HSE06 + SOC gives electrons in KTiPSe5 [C2/m] a thermoelectric power (TEP) at 900 K with doping of 1e+18 per cubic centimetre of -693 μV K⁻¹, a thermoelectric power (TEP) at 900 K with doping of 1e+19 per cubic centimetre of -496 μV K⁻¹, a thermoelectric power (TEP) at 900 K with doping of 1e+20 per cubic centimetre of -296 μV K⁻¹ and a thermoelectric power (TEP) at 900 K with doping of 1e+21 per cubic centimetre of -91 μV K⁻¹.

HSE06 + SOC predicts that holes in the valence band of Na2B2O4(OH)4·6H2O [P-1, triclinic] (remark: The holes are so heavy that they may hop rather than move in bands, which the calculation assumes) has a thermoelectric power (TEP) at 900 K with doping of 1e+18 per cubic centimetre of 785 μV K⁻¹, a thermoelectric power (TEP) at 900 K with doping of 1e+19 per cubic centimetre of 587 μV K⁻¹, a thermoelectric power (TEP) at 900 K with doping of 1e+20 per cubic centimetre of 388 μV K⁻¹ and a thermoelectric power (TEP) at 900 K with doping of 1e+21 per cubic centimetre of 183 μV K⁻¹.

r²SCAN + SOC gives holes in AgAl5Se8 [P-42m] a thermoelectric power (TEP) at 900 K with doping of 1e+18 per cubic centimetre of 728 μV K⁻¹, a thermoelectric power (TEP) at 900 K with doping of 1e+19 per cubic centimetre of 530 μV K⁻¹, a thermoelectric power (TEP) at 900 K with doping of 1e+20 per cubic centimetre of 332 μV K⁻¹ and a thermoelectric power (TEP) at 900 K with doping of 1e+21 per cubic centimetre of 138 μV K⁻¹.

HSE06 + SOC gives holes in the valence band of Cr2SrRb2O8 [R-3m, rhombohedral] a thermoelectric power (TEP) at 900 K with doping of 1e+18 per cubic centimetre of 829 μV K⁻¹, a thermoelectric power (TEP) at 900 K with doping of 1e+19 per cubic centimetre of 631 μV K⁻¹, a thermoelectric power (TEP) at 900 K with doping of 1e+20 per cubic centimetre of 433 μV K⁻¹ and a thermoelectric power (TEP) at 900 K with doping of 1e+21 per cubic centimetre of 239 μV K⁻¹.

r²SCAN + SOC gives holes in Ca2GeB2O7 [P-421m] (remark: The holes are so heavy that they may hop rather than move in bands, which the calculation assumes) a thermoelectric power (TEP) at 900 K with doping of 1e+18 per cubic centimetre of 918 μV K⁻¹, a thermoelectric power (TEP) at 900 K with doping of 1e+19 per cubic centimetre of 720 μV K⁻¹, a thermoelectric power (TEP) at 900 K with doping of 1e+20 per cubic centimetre of 521 μV K⁻¹ and a thermoelectric power (TEP) at 900 K with doping of 1e+21 per cubic centimetre of 324 μV K⁻¹.

r²SCAN + SOC gives holes in the valence band of ZrCuBiS4 [Imma, orthorhombic] (remark: The undoped crystal's own electrons and holes change the coefficient by 10 μV/K or more up to 10¹⁹ per cm³ at 600 K and up to 10²⁰ at 900 K, and the second set's often at heavier doping and lower temperature too. Those values, of which some even have their sign reversed, hang on the gap, and on giving electrons and holes the same relaxation time. r2SCAN usually makes a gap too narrow. HSE06 gives these bands a gap of 0.87 eV) a thermoelectric power (TEP) at 900 K with doping of 1e+18 per cubic centimetre of -89 μV K⁻¹, a thermoelectric power (TEP) at 900 K with doping of 1e+19 per cubic centimetre of 89 μV K⁻¹, a thermoelectric power (TEP) at 900 K with doping of 1e+20 per cubic centimetre of 269 μV K⁻¹ and a thermoelectric power (TEP) at 900 K with doping of 1e+21 per cubic centimetre of 118 μV K⁻¹.

HSE06 + SOC gives holes in the valence band of Ca2SrSbN [P4/mmm, tetragonal] a thermoelectric power (TEP) at 900 K with doping of 1e+18 per cubic centimetre of 492 μV K⁻¹, a thermoelectric power (TEP) at 900 K with doping of 1e+19 per cubic centimetre of 340 μV K⁻¹, a thermoelectric power (TEP) at 900 K with doping of 1e+20 per cubic centimetre of 165 μV K⁻¹ and a thermoelectric power (TEP) at 900 K with doping of 1e+21 per cubic centimetre of 74 μV K⁻¹.

r²SCAN + SOC predicts that electrons in the conduction band of Ti2Ca3O7 [I4/mmm, tetragonal] has a thermoelectric power (TEP) at 900 K with doping of 1e+18 per cubic centimetre of -650 μV K⁻¹, a thermoelectric power (TEP) at 900 K with doping of 1e+19 per cubic centimetre of -452 μV K⁻¹, a thermoelectric power (TEP) at 900 K with doping of 1e+20 per cubic centimetre of -256 μV K⁻¹ and a thermoelectric power (TEP) at 900 K with doping of 1e+21 per cubic centimetre of -80 μV K⁻¹.

HSE06 + SOC gives holes in LiCaGaN2 [P21/c] a thermoelectric power (TEP) at 900 K with doping of 1e+18 per cubic centimetre of 755 μV K⁻¹, a thermoelectric power (TEP) at 900 K with doping of 1e+19 per cubic centimetre of 557 μV K⁻¹, a thermoelectric power (TEP) at 900 K with doping of 1e+20 per cubic centimetre of 360 μV K⁻¹ and a thermoelectric power (TEP) at 900 K with doping of 1e+21 per cubic centimetre of 172 μV K⁻¹.

HSE06 + SOC gives electrons in Ag2Te [P212121] a thermoelectric power (TEP) at 900 K with doping of 1e+18 per cubic centimetre of -16 μV K⁻¹, a thermoelectric power (TEP) at 900 K with doping of 1e+19 per cubic centimetre of -33 μV K⁻¹ and a thermoelectric power (TEP) at 900 K with doping of 1e+20 per cubic centimetre of -64 μV K⁻¹.

HSE06 + SOC predicts that holes in La3PdGa5O14 [P321] (remark: The holes are so heavy that they may hop rather than move in bands, which the calculation assumes) has a thermoelectric power (TEP) at 900 K with doping of 1e+18 per cubic centimetre of 829 μV K⁻¹, a thermoelectric power (TEP) at 900 K with doping of 1e+19 per cubic centimetre of 630 μV K⁻¹, a thermoelectric power (TEP) at 900 K with doping of 1e+20 per cubic centimetre of 432 μV K⁻¹ and a thermoelectric power (TEP) at 900 K with doping of 1e+21 per cubic centimetre of 234 μV K⁻¹.

r²SCAN + SOC predicts that electrons in the conduction band of Ti3Bi2La2O12 [I4/mmm, tetragonal] has a thermoelectric power (TEP) at 900 K with doping of 1e+18 per cubic centimetre of -634 μV K⁻¹, a thermoelectric power (TEP) at 900 K with doping of 1e+19 per cubic centimetre of -437 μV K⁻¹, a thermoelectric power (TEP) at 900 K with doping of 1e+20 per cubic centimetre of -251 μV K⁻¹ and a thermoelectric power (TEP) at 900 K with doping of 1e+21 per cubic centimetre of -109 μV K⁻¹.

r²SCAN + SOC predicts that electrons in the conduction band of BeLi2H4 [P2_1/c, monoclinic] has a thermoelectric power (TEP) at 900 K with doping of 1e+18 per cubic centimetre of -610 μV K⁻¹, a thermoelectric power (TEP) at 900 K with doping of 1e+19 per cubic centimetre of -413 μV K⁻¹, a thermoelectric power (TEP) at 900 K with doping of 1e+20 per cubic centimetre of -224 μV K⁻¹ and a thermoelectric power (TEP) at 900 K with doping of 1e+21 per cubic centimetre of -79 μV K⁻¹.

r²SCAN + SOC predicts that electrons in Te2SO7 [Pmn21] has a thermoelectric power (TEP) at 900 K with doping of 1e+18 per cubic centimetre of -764 μV K⁻¹, a thermoelectric power (TEP) at 900 K with doping of 1e+19 per cubic centimetre of -566 μV K⁻¹, a thermoelectric power (TEP) at 900 K with doping of 1e+20 per cubic centimetre of -369 μV K⁻¹ and a thermoelectric power (TEP) at 900 K with doping of 1e+21 per cubic centimetre of -177 μV K⁻¹.

HSE06 + SOC predicts that holes in the valence band of TaCaO2N [Pmc2_1, orthorhombic] has a thermoelectric power (TEP) at 900 K with doping of 1e+18 per cubic centimetre of 738 μV K⁻¹, a thermoelectric power (TEP) at 900 K with doping of 1e+19 per cubic centimetre of 539 μV K⁻¹, a thermoelectric power (TEP) at 900 K with doping of 1e+20 per cubic centimetre of 341 μV K⁻¹ and a thermoelectric power (TEP) at 900 K with doping of 1e+21 per cubic centimetre of 142 μV K⁻¹.

HSE06 + SOC predicts that electrons in TiS3 [P21/m] has a thermoelectric power (TEP) at 900 K with doping of 1e+18 per cubic centimetre of -599 μV K⁻¹, a thermoelectric power (TEP) at 900 K with doping of 1e+19 per cubic centimetre of -457 μV K⁻¹, a thermoelectric power (TEP) at 900 K with doping of 1e+20 per cubic centimetre of -264 μV K⁻¹ and a thermoelectric power (TEP) at 900 K with doping of 1e+21 per cubic centimetre of -106 μV K⁻¹.